[HSE] ZnCu2Ni6 (Fmmm) (remark: doubtful: the cell isn't fully relaxed): cell volume per atom = 11.9 Å³/atom
[GGA-PBEsol] SnPdNiY2 (Imm2): density of states within about 0.2 eV of the Fermi energy = 0.641 states/eV per atom
[r²SCAN] HgNiCe (P-62m): ΔEf = -0.33 eV per atom
[MACE-MPA-0 (machine-learned potential)] TaMoS2Se2, sheet, +1% uniaxial strain along a shortest lattice vector: energy relative to the unstrained structure = 0.799 meV per atom, σ2D (uniaxial, tensile positive) = 0.789 N/m
[r2SCAN+D3(BJ)] C2H2N6O4 (P21/c), P = 4 GPa (remark: doubtful: two programs disagree under rVV10): harmonic average of the effective mass of holes over crystal directions = 5.001 m₀
[MEAM (force field)] FeMn5 (Cm), (100) plane strained biaxially by +0.8%: cell volume per atom = 12.4 Å³/atom
[HSE] Ti6Co5Ir (Immm), -1% uniaxial strain along [010]: calculated band-gap energy = 0.00 eV
[HSE06+D3(BJ)] C14H16Ag2N6O8 (P-1), P = 4 GPa (remark: without LO-TO splitting): ω_max(Γ) = 3290 cm^-1